Simulation summary

* trigonal Sn$_{5}$Si$_{7}$ (space group P3m1, trigonal), -1.6% biaxial strain parallel to (10$\bar{1}$0): LDA energy relative to the unstrained cell 5.339 meV/atom, mean in-plane stress, positive in tension -2.121 GPa
* orthorhombic BaSnZr$_{2}$O$_{6}$ (space group Pmm2, orthorhombic), -2.4% biaxial strain parallel to (010): MACE-MPA-0 (machine-learned potential) energy relative to the unstrained cell 14.84 meV/atom, mean in-plane stress, positive in tension -6.780 GPa
* rhombohedral ordered Sn$_{0.5}$Ge$_{0.5}$Se$_{0.5}$Te$_{0.5}$ (space group R3m, rhombohedral), uniaxially strained by +1% along [0001]: MACE-MPA-0 (machine-learned potential) energy relative to the unstrained cell 0.134 meV/atom, uniaxial stress, positive in tension 0.150 GPa
* In3GaSe4 (space group P3m1), -2% uniaxial strain along [1-100]: PBE+D3(BJ) energy relative to the unstrained cell 2.075 meV/atom, uniaxial stress, positive in tension -1.189 GPa
* hexagonal-diamond Ge, (0001) biaxial strain, ε$_{∥}$ = -3%, ε$_{⊥}$ = 0: PBE+rVV10L energy relative to the unstrained cell 23.73 meV/atom, mean in-plane stress, positive in tension -5.633 GPa
* rutile HfO$_{2}$ (space group P4$_{2}$/mnm, tetragonal), uniaxial strain ∥ [110]: +3%, transverse dimensions constant: CHGNet 0.3.0 (machine-learned potential) energy relative to the unstrained cell 13.57 meV/atom, uniaxial stress, positive in tension 10.86 GPa
* orthorhombic tridymite (SiO$_{2}$) (space group C222$_{1}$, orthorhombic), uniaxially strained by +1.5% along [010]: non-SCC DFTB (tight binding) energy relative to the unstrained cell 0.767 meV/atom, uniaxial stress, positive in tension 1.235 GPa
* tetragonal MnS (space group I$\bar{4}$m2, tetragonal), +1% biaxial strain parallel to (001): PET-OMat-S (machine-learned potential) (remark: doubtful) energy relative to the unstrained cell 0.760 meV/atom, mean in-plane stress, positive in tension 0.506 GPa
* antiperovskite Ca3SnO (space group Pm-3m), +3.6% shear strain between [001] and [110]: r2SCAN+D3(BJ) energy relative to the unstrained cell 5.121 meV/atom, shear stress 2.065 GPa
* Fe7Co4Ni3 (space group P4mm), +0.75% shear strain between [110] and [001]: EAM (force field) energy relative to the unstrained cell 0.238 meV/atom, shear stress 0.885 GPa
* rhombohedral InGaO$_{3}$ (space group R$\bar{3}$, rhombohedral), uniaxially strained by -2.4% along [1$\bar{1}$00]: PBE energy relative to the unstrained cell 4.648 meV/atom
* rhombohedral ordered Ge$_{0.9}$Si$_{0.1}$ (space group R3m, rhombohedral), shear strain of +2.25% between the [1$\bar{1}$00] and [0001] directions: Tersoff (force field) energy relative to the unstrained cell 1.804 meV/atom, shear stress 1.168 GPa
* rhombohedral GaIn$_{6}$P$_{7}$ (space group R3m, rhombohedral), -1.6% biaxial strain parallel to (0001): GFN1-xTB (tight binding) energy relative to the unstrained cell 5.195 meV/atom, mean in-plane stress, positive in tension -2.034 GPa
* spinel ZnIn$_{2}$O$_{4}$, uniaxially strained by +1% along [110]: PBEsol energy relative to the unstrained cell 0.569 meV/atom, uniaxial stress, positive in tension 1.629 GPa
* tetragonal TiNbCo$_{6}$ (space group P4/mmm, tetragonal), uniaxially strained by -2% along [001]: SevenNet-0 (machine-learned potential) energy relative to the unstrained cell 1.179 meV/atom, uniaxial stress, positive in tension -1.550 GPa
* orthorhombic HgGa$_{2}$S$_{4}$ (space group Ama2, orthorhombic), -1.2% biaxial strain parallel to (001): PET-OMAD-S (machine-learned potential) energy relative to the unstrained cell 0.920 meV/atom, mean in-plane stress, positive in tension -0.545 GPa
* rhombohedral NiCu$_{5}$Al$_{2}$ (space group R$\bar{3}$m, rhombohedral), (11$\bar{2}$0) biaxial strain, ε$_{∥}$ = -3%, ε$_{⊥}$ = 0: MACE-MPA-0 (machine-learned potential) energy relative to the unstrained cell 25.81 meV/atom, mean in-plane stress, positive in tension -12.28 GPa
* monoclinic PtCoNi$_{2}$Si$_{4}$ (space group Pm, monoclinic), uniaxially strained by +0.8% along [010]: GFN1-xTB (tight binding) (remark: doubtful: it relaxed to a cell whose proportions differ from the given one's by over 8%) energy relative to the unstrained cell 0.298 meV/atom, uniaxial stress, positive in tension 0.661 GPa
* monoclinic ZrTi$_{2}$GeO$_{8}$ (space group Cm, monoclinic), shear strain of +4.5% between the [100] and [010] directions: PET-OMat-S (machine-learned potential) energy relative to the unstrained cell 2.459 meV/atom, shear stress 1.514 GPa
* trigonal ordered MoS$_{0.25}$Se$_{0.25}$Te$_{1.5}$ (space group P3m1, trigonal), +0.8% biaxial strain parallel to (0001): rev-vdW-DF2 energy relative to the unstrained cell 1.475 meV/atom, mean in-plane stress, positive in tension 1.281 GPa
* Sb2SeTe2, sheet, +1.2% biaxial strain in its plane: LDA energy relative to the unstrained cell 2.354 meV/atom, mean in-plane stress, positive in tension 1.031 N/m
* orthorhombic YSc$_{5}$N$_{6}$ (space group Pmmm, orthorhombic), -0.8% biaxial strain parallel to (001): r2SCAN energy relative to the unstrained cell 2.534 meV/atom, mean in-plane stress, positive in tension -3.894 GPa
* rhombohedral Li$_{3}$Al$_{2}$ (space group R$\bar{3}$m, rhombohedral), +3.6% biaxial strain parallel to (11$\bar{2}$0): MACE-MPA-0 (machine-learned potential) energy relative to the unstrained cell 12.10 meV/atom, mean in-plane stress, positive in tension 3.084 GPa
* tetragonal RuFe$_{2}$Pt (space group P4/mmm, tetragonal), uniaxial strain ∥ [110]: +1.6%, transverse dimensions constant: PBEsol (remark: doubtful) energy relative to the unstrained cell 3.720 meV/atom
* cubic NiS (space group Fm$\bar{3}$m, cubic), +0.5% biaxial strain parallel to (001): CHGNet 0.3.0 (machine-learned potential) energy relative to the unstrained cell 1.438 meV/atom, mean in-plane stress, positive in tension 2.949 GPa
* Cd2Zn2S3Se (space group P3m1), +1.5% biaxial strain in the (0001) plane: PET-OMAD-S (machine-learned potential) energy relative to the unstrained cell 3.218 meV/atom, mean in-plane stress, positive in tension 1.481 GPa
* monoclinic Fe$_{3}$NiP$_{4}$ (space group Pm, monoclinic), uniaxially strained by +1.5% along [100]: PET-OMAD-S (machine-learned potential) energy relative to the unstrained cell 2.386 meV/atom, uniaxial stress, positive in tension 4.486 GPa
* Ga3Al2As4Sb (space group R3m), +2.4% biaxial strain in the (0001) plane, other dimensions held: SevenNet-l3i5 (machine-learned potential) energy relative to the unstrained cell 11.81 meV/atom, mean in-plane stress, positive in tension 2.980 GPa
* Ba3HfTi2O9 (space group P4/mmm), +4.5% shear strain between [100] and [001]: PBEsol energy relative to the unstrained cell 9.550 meV/atom, shear stress 5.146 GPa
* LiAlPI (space group P63mc), +2% biaxial strain in the (0001) plane: PBEsol energy relative to the unstrained cell 3.596 meV/atom, mean in-plane stress, positive in tension 1.105 GPa
* Ga5Al5C6N2 (space group P3m1), +3.6% shear strain between [11-20] and [1-100]: PET-OMat-S (machine-learned potential) energy relative to the unstrained cell 4.826 meV/atom, shear stress 3.575 GPa
* orthorhombic ordered CdS$_{0.75}$Se$_{0.25}$ (space group Amm2, orthorhombic), uniaxially strained by +1.5% along [010]: PET-OMat-S (machine-learned potential) energy relative to the unstrained cell 0.906 meV/atom, uniaxial stress, positive in tension 0.707 GPa